CaAgAuSiTe3Se (space group P1, No. 1) by TASK → effective mass of electrons 0.52 m_0
ordered Na0.8Li0.2I (space group R-3m, No. 166), +2% (11-20) biaxial strain by r2SCAN → effective mass of electrons 0.29 m_0
pyrite-type platinum dinitride by r2SCAN → effective mass of electrons 0.57 m_0
Mg3WN4 (space group C2/m, No. 12), +1% (001) biaxial strain by mBJ → effective mass of electrons 1.54 m_0
C10Br8N2 (space group P2_1/c, No. 14), at a pressure of 3 GPa by rVV10 → effective mass of electrons 1.48 m_0
YBiO4 (space group I4_1/amd, No. 141), -1.6% (001) biaxial strain by r2SCAN → effective mass of electrons 0.30 m_0
CdHg3Zn4S8 (space group P3m1, No. 156) by SOGGA → effective mass of electrons 0.07 m_0
C10H8N2 (space group P2_1/c, No. 14) by r2SCAN+D3(BJ) → effective mass of electrons 4.46 m_0
Cs2InCl5 (space group P4/mmm, No. 123), uniaxial strain ε = +1% along [100] by HSE06 → effective mass of electrons 0.63 m_0
BaGa2PbO6 (space group R-3) by r2SCAN → effective mass of electrons 0.40 m_0
MgCu2I4 (space group I-42m) by LDA → effective mass of electrons 0.20 m_0
NaAlTe2 (space group I-42d, No. 122) by PBEsol → effective mass of electrons 0.19 m_0
C4H8N10O8 (space group P-1, No. 2), -1.5% (001) biaxial strain by HSE06+D3(BJ) (remark: doubtful) → effective mass of electrons 3.80 m_0
CS2 (carbon bisulfide) (space group P4_2/mnm, No. 136), at a pressure of 2 GPa by rVV10 → effective mass of electrons 0.82 m_0
CdS (cadmium monosulfide) (space group R3m, No. 160), uniaxial ε_[1-100] = +3%, ε_⊥ = 0 by r2SCAN → effective mass of electrons 0.15 m_0; vs expt.: unstrained CdS (phase not stated): electron mass 0.2 m_e (isotropic)
CsSr2BiO5 (space group Immm), on the lattice of RbSr2BiO5 by LAK → effective mass of electrons 0.57 m_0
BeAs2 (space group C2/c), at 12 GPa by HSE06 (remark: doubtful) → effective mass of electrons 0.35 m_0
C6H5BrN2 (space group P-1, No. 2), at a pressure of 1 GPa by r2SCAN+D4 (remark: doubtful) → effective mass of electrons 3.00 m_0
Mg2Cd4Se5S (space group P1, No. 1), cell parameters taken from Mg2Hg4Se5S by PBEsol → effective mass of electrons 0.11 m_0
CdHgZn2Te4 (space group Cm, No. 8) by r2SCAN → effective mass of electrons 0.07 m_0
C6H5IN2 (space group P-1) by HSE06+D3(BJ) (remark: doubtful) → effective mass of electrons 4.00 m_0
GeS2 (germanium disulphide) (space group P4_2/nmc, No. 137), at a pressure of 1 GPa by rVV10 → effective mass of electrons 0.18 m_0
BaZnO2 (space group P3121) by PBEsol → effective mass of electrons 0.37 m_0
NaLiZnO2 (space group P3m1, No. 156), uniaxial ε_[0001] = -3.6%, ε_⊥ = 0 by PBEsol → effective mass of electrons 0.27 m_0
NiO (space group R-3m) by PBEsol+U → effective mass of electrons 1.13 m_0
Al6N5As (space group R3, No. 146), -1% (0001) biaxial strain by TASK → effective mass of electrons 0.29 m_0
MgPSe3 (space group R-3) by TM → effective mass of electrons 0.61 m_0
CdI3 (space group C2) by HSE06 (remark: doubtful) → effective mass of electrons 2.35 m_0
Bi2Sb2STe5 (space group R3m, No. 160), uniaxial strain ε = +2% along [11-20] by rSCAN → effective mass of electrons 0.24 m_0
Li10SiP2Se12 (space group P4_2mc, No. 105), uniaxial strain ε = -1% along [100] by PBEsol → effective mass of electrons 0.42 m_0
Cs2SrF4 (space group I4/mmm, No. 139) by r2SCAN+D4 → effective mass of electrons 0.48 m_0
C12H8AuN5O3 (space group C2, No. 5), +1.5% (001) biaxial strain by rVV10 (remark: doubtful) → effective mass of electrons 3.73 m_0